With r2SCAN+rVV10, we obtain for Li2PdGa (F-43m, No. 216) a D_calc of 5.78 g/cm³, an energy relative to competing phases of -22 meV atom⁻¹, an E_coh of 3.20 eV/atom and a DOS at the Fermi level of 0.34 per eV per atom.